{"compound": "rutile SnO2", "space_group": "P42/mnm", "system": "N on O's site next to Sb on Sn's site, charge 0, Cs symmetry, local vibrational mode: the only one", "method": "HSE06 at r2SCAN's lattice", "remark": "its lab check passed, but had no case like this", "harmonic wavenumber [cm-1]": 873}
{"compound": "cubic SeZn", "system": "P substitutional on Se (P_Se), charge -1, Td symmetry, local vibrational mode: the only one, 3-fold degenerate", "method": "HSE06 at r2SCAN's lattice", "harmonic wavenumber (64-site cell, one k-point) [cm-1]": 374}
{"compound": "α-cristobalite SiO2(101) with 4.9 single silanols per nm²", "system": "band of the O-H stretch of hydrogen-bonded OH bonded to Si (the higher in wavenumber of 2 such; one mode per cell) at the reacting site before the step In-O-H* + HfCl4 → In-O-HfCl3* + HCl (earlier: InMe3 binds at O-H and loses Me as CH4, then H2O replaces the grafted group's Me with OH, releasing CH4 (twice)), 1.6 nm² cell", "method": "PBEsol", "remark": "such values missed their lab check in r2SCAN+rVV10", "harmonic wavenumber [cm-1]": 2979}
{"compound": "OH-covered monoclinic HfO₂(1̄11) (2.3 terminal OH nm⁻², 2.3 bridging OH nm⁻²)", "system": "band of the bend of OH bonded to two Hf (the highest in wavenumber of 4 such; one mode per cell) at the reacting site before the step O-H* + O-MoO2Cl* → (O)2MoO2* + HCl (earlier: MoO2Cl2 binds at O-H and loses Cl as HCl), 1.3 nm² cell", "method": "r2SCAN+rVV10", "remark": "such values missed their lab check in r2SCAN+rVV10; other bonds also changed, which the equation doesn't show", "harmonic wavenumber [cm-1]": 1036, "harmonic wavenumber with D in place of H [cm-1]": 753}
{"compound": "Cu(100) (clean)", "system": "band of the rock of CH3 bonded to N (the highest in wavenumber of 4 such; one mode per cell) at the reacting site after the step SiMe3(NMe2) → SiMe3* + NMe2*, 1.0 nm² cell", "method": "r2SCAN+rVV10", "remark": "such values missed their lab check in r2SCAN+rVV10; the product may have lower forms", "harmonic wavenumber [cm-1]": 1208, "harmonic wavenumber with D in place of H [cm-1]": 1056}
{"compound": "Ru(0001) (clean)", "system": "band of the symmetric C-H stretch of CH3 bonded to In (2 modes per cell) at the reacting site after the step InMe3 → InMe2* + Me*, 1.0 nm² cell", "method": "r2SCAN+rVV10", "remark": "such values missed their lab check in r2SCAN+rVV10; the product may have lower forms", "harmonic wavenumber (intensity-weighted mean) [cm-1]": 3014, "anharmonic wavenumber (Morse estimate) [cm-1]": 2885, "harmonic wavenumber with D in place of H [cm-1]": 2156}
{"compound": "Si0.5Ge0.5(100), with OH on each dimer's Si and H on its Ge, on alternate sides of the row", "system": "band of the antisymmetric Si-C stretch of CH3 bonded to Si (mixed with the rock of CH3 bonded to Si; 2 modes per cell) at the reacting site after the step O-H* + SiMe3(NMe2) → O-SiMe3* + HNMe2, 1.2 nm² cell", "method": "rev-vdW-DF2", "remark": "one random arrangement of the alloy; the product may have lower forms", "harmonic wavenumber (intensity-weighted mean) [cm-1]": 682}
{"compound": "β-Ga₂O₃", "system": "Si substitutional on Ga complexed with the O self-interstitial (Si_Ga–Oᵢ), charge -1, at a 4-fold site of Ga, C1 symmetry, local vibrational mode: the 2nd highest of 3", "method": "HSE06 at r2SCAN's lattice", "remark": "its lab check passed, but had no case like this; the structure may be metastable in r2SCAN", "harmonic wavenumber [cm-1]": 871}
{"compound": "4H-SiC(0001), with one OH on each top Si atom", "system": "band of the Si-O stretch of OH bonded to Si (the lower in wavenumber of 2 such; 8 modes per cell) at the reacting site before the step O-H* + MoO2Cl2 → O-MoO2Cl* + HCl, 1.0 nm² cell", "method": "r2SCAN+rVV10", "remark": "an idealized termination", "harmonic wavenumber (intensity-weighted mean) [cm-1]": 854, "harmonic wavenumber with D in place of H [cm-1]": 853}
{"compound": "diamond-cubic Ge", "system": "substitutional C complexed with substitutional Si (C_Ge–Si_Ge), at the measured lattice, charge 0, C3v symmetry, local vibrational mode: the 3rd highest of 4, 2-fold degenerate", "method": "PBEsol", "harmonic wavenumber (64-site cell, one k-point) [cm-1]": 350}
{"compound": "hexagonal La₂O₃", "system": "Si substitutional on La complexed with H at an interstitial site (Si_La–Hᵢ), charge 0, Cs symmetry, local vibrational mode: the highest of 7", "method": "r²SCAN", "harmonic wavenumber [cm-1]": 1105, "harmonic wavenumber (70-site cell, one k-point) [cm-1]": 1091, "harmonic wavenumber (D in place of the defect's H) [cm-1]": 794}
{"compound": "zinc-blende GaSb", "space_group": "F-43m", "system": "Si on Sb's site next to Te on Sb's site, charge 0, Cs symmetry, local vibrational mode: the 3rd highest of 3", "method": "RPBE at r2SCAN's lattice", "harmonic wavenumber (64-site cell, one k-point) [cm-1]": 342}
{"compound": "2H-MoS₂", "space_group": "P6₃/mmc", "system": "N substitutional on S complexed with a vacancy on the S sublattice (N_S–V_S), 2H polytype, at the measured lattice, charge -1, C3v symmetry, local vibrational mode: the 2nd highest of 2", "method": "RPBE", "remark": "may lie within the host's longitudinal optical band", "harmonic wavenumber [cm-1]": 481}
{"compound": "wurtzite AlN", "system": "Hf substitutional on Al complexed with H at an interstitial site (Hf_Al–Hᵢ), charge 0, Cs symmetry, local vibrational mode: the 3rd highest of 3", "method": "r²SCAN", "harmonic wavenumber [cm-1]": 1289, "harmonic wavenumber (D in place of the defect's H) [cm-1]": 949}
{"compound": "cubic O₃Y₂", "space_group": "Ia3̄", "system": "N substitutional on O complexed with a Si substitutional on Y (N_O–Si_Y), charge +4, C1 symmetry, local vibrational mode: the 2nd highest of 6", "method": "r²SCAN", "remark": "its lab check passed, but had no case like this", "harmonic wavenumber [cm-1]": 952, "harmonic wavenumber (³⁰Si in place of ²⁸Si at the defect's Si) [cm-1]": 937}
{"compound": "rhombohedral AlLaO₃", "space_group": "R3̄c", "system": "F substitutional on O complexed with H at an interstitial site (F_O–Hᵢ), charge 0, C1 symmetry, local vibrational mode: the highest of 3", "method": "HSE06 at r2SCAN's lattice", "harmonic wavenumber (80-site cell, one k-point) [cm-1]": 1516}